Simulation summary

## gas-phase oxidative addition of CH3OH to IrCl(CO)3 to form IrH(CH3O)Cl(CO)3
PBE0-D3(BJ)//ωB97X-D3(BJ) results
remark: the same calculation in ωB97M-V missed its lab check on activation energies
enthalpy of activation at 298 K (singlet pathway, from separated reactants): 167.5 kJ/mol

## extra Co atom in low-density amorphous SiO2, Fermi level at mid-gap
PBEsol on r²SCAN geometries results
remark: not checked against measurements; the glass is a bond-switching model; a higher charge may be more stable
most stable charge state: 1 e

## tetragonal Ta4N5 [No. 87], Na in an interstitial position
optB86b-vdW on r²SCAN geometries results
remark: not checked against measurements
solution energy of Na relative to bulk Na: 0.40 eV

## near-interface regular Zr–O bond, a-ZrO2 on a-Al2O3, 1.3 Å into the amorphous ZrO2 from interface 1, total charge 0, reaction: Zr-O + H2 → Zr-H + H-O
HISS results
remark: one path at one site in one model; an end point may not be fully relaxed; the path dips below its end; not checked against measurements
final-state energy, EFS, with the bare neutral site and H2 in the gas phase as the energy zero: 0.69 eV

## reaction SiH2Cl2* → SiHCl2* + H* on Si-terminated MnP-type RhSi(011) (axes b < a < c) precovered with 4.4 CH2CHCH2 per nm², 1.58 nm² cell
harmonic transition-state theory on RPBE//rev-vdW-DF2 results
remark: the layer rearranges into a higher form than its reference, and a lower one may exist; DFT didn't follow the whole path; the reactant is unbound in this method, so this means little
log10 of the forward rate constant in s⁻¹ at 200 °C: -13.1
log10 of the forward rate constant in s⁻¹ at 300 °C: -8.8
log10 of the forward rate constant in s⁻¹ at 400 °C: -5.8

## one F atom replacing one O atom in amorphous In-Ga-Zn oxide (In:Ga:Zn atomic ratio 4:1:1)
r2SCAN meta-GGA results
remark: a learned potential made the glass; not checked against measurements; a lower hop is often missed; one hop doesn't show how mobile it is
site-to-site σ of the lowest single-hop barrier, F moving in charge state +1: 0.57 eV

## clean β-Si3N4(10-10) surface, Cl atom (bonded to Si of the surface) of reacted BCl3 (split into BCl2 (on N) and Cl (on Si)), coverage 0.76 per nm²
r²SCAN on r²SCAN+rVV10 geometries results
remark: other products may be lower
ground-state Bader charge of Cl: -0.76 e
final-state Bader charge of Cl, including the core-hole charge: 0.03 e
Bader electron gain ΔN of the adsorbate in response to core ionization (overestimates the transferred charge): 0.21

## AlCl2–Cl bond-breaking step AlCl3* → AlCl2* + Cl* on Al-terminated D023-ZrAl3(110)
optB88-vdW//rev-vdW-DF2 results
remark: the same calculation in rev-vdW-DF2 missed its lab check
forward barrier Ea,fwd, referenced to the adsorbed reactant: 0.16 eV
transition-state energy relative to the gas-phase reactant: -2.03 eV

## Ge [Fd-3m], Se on Ge's site at the 30° Shockley partial, Burgers vector 1/6⟨112⟩, line along ⟨110⟩, glide plane (111), core structure: glide set, with its core atoms paired along the line, one defect per 16.1 Å of line
r2SCAN meta-GGA results
dNN(Se) at the dislocation core, q = 0: 2.48 Å
q_Löwdin(Se) at the dislocation core, defect charge q = 0: -0.04 e
separation between the most favourable binding site and the centre of the dislocation core in charge state 0: 1.0 Å
ΔV/V (Voronoi) of its most favorable site in the clean core (q = 0): 2.3 %

## oxidation of the Si-Si bond in the silicon cluster model SiH2(SiH3)-SiH3 by H2O2 in aqueous solution, no further explicit waters, etchant at 1 mol/L, one-step oxidation
PBE0-D3(BJ)/SMD//B3LYP-D4 results
remark: this method missed its lab check
Gibbs free energy of association of the separated reactants into the reactant complex at 25 °C: 24.6 kJ/mol
ΔG‡ relative to separated reactants for 2 Si-O bonds forming, Si-Si bond breaking and O-O bond breaking, 25 °C: 163.5 kJ/mol
G(product complex) − G(separated reactants) at 25 °C: -451.1 kJ/mol

## Si–Si bond rupture by HF in an aqueous medium for silicon modeled as SiH3-SiH3, 4 further explicit waters, etchant at 1 mol/L, associative path
LC-ωPBE-D3(BJ)/SMD//B3LYP-D4 results
remark: this method missed its lab check
Gibbs free energy of association of the separated reactants into the reactant complex at 25 °C: 28.2 kJ/mol
ΔG_TS1 vs. isolated reactants (Si–F bond making plus 2 H transfers, T = 25 °C): 84.5 kJ/mol
free energy of the adduct intermediate relative to the isolated reactants at 25 °C: 80.1 kJ/mol
G(product complex) − G(separated reactants) at 25 °C: -44.5 kJ/mol

## atomic I on Si-terminated tetragonal MoSi2(112) with 1.8 C6H6 per nm² preadsorbed, 1.65 nm² cell
rev-vdW-DF2 results
remark: this method missed its lab check on clean surfaces; an adsorbed state may be short-lived
adsorption energy E_ads (negative = bound): -2.62 eV

## diamond cubic Si, In–Ni defect pair (In_Si–Ni_i), charge 0, spin 1/2, about Cs symmetry, nucleus: Ni with 5 Si at 2.27 to 2.37 Å and 1 In at 2.53 Å, part of the defect and with the most spin
HSE06 hybrid DFT results
remark: transition-metal guests' couplings missed their lab check; much of the isotropic part may be the PAW potential's error; the orbital term is left out, and may be large
Fermi contact term for ⁶¹Ni: 55.2 MHz

## the aqueous oxidation of the Si-H bond of Si-H at a corner of a ten-atom cage cut from silicon and capped with H, as on a (111) face (a cluster model of silicon) by H2SO5, 3 further explicit waters, etchant at 1 mol/L, its parts already together, one-step oxidation
r²SCAN-D4/SMD//B3LYP-D4 results
remark: this method missed its lab check; the change with temperature is unreliable; B3LYP-D4 and ωB97M-V disagree, so the saddle may be misplaced
log10(k_Eyring/s⁻¹) per bond at 80 °C with 1 mol/L pre-associated etchant: 1.4
log10(k_Eyring/s⁻¹) per bond at 130 °C with 1 mol/L pre-associated etchant: 1.8

## amorphous ZnSnO3, reaction Zn-O + H2O → Zn-OH + H-O of one molecule with one Zn-O bond, at one 2 Å bond picked for a low transition state, with the attacked Zn bonded to 4 O, and the leaving O to 2 Zn and 1 Sn at angles of 97° and 125° to the bond
transition-state theory on r²SCAN+rVV10 results
remark: not checked against measurements; a learned potential made the glass; other bonds change too; includes the molecule's move from another atom, where it may react more easily; no tunnelling or back reaction
log10 of the attempt frequency in s⁻¹ at 25 °C, including the zero-point energy factor: 13.7
log10 of the attempt frequency in s⁻¹ at 400 °C, including the zero-point energy factor: 13.2
log10 of the attempt frequency in s⁻¹ at 900 °C, including the zero-point energy factor: 13.0

## a-In–Ga–Zn–O with cation ratio In:Ga:Zn = 2:1:2, Ga atom (bonded to 5 O at 1.88 to 2.05 Å), defect-free, quenched sample 6
HSE06 on r²SCAN geometries results
remark: such values missed their lab check; a learned potential made the glass
C_Q(⁷¹Ga): -13.7 MHz